Calculations on Cu2HgPbS4 (I-42m) with mBEEF yield a calculated bandgap of 0.00 eV. Calculations on LaCu (P63/mmc) with WC yield a calculated bandgap of 0.00 eV.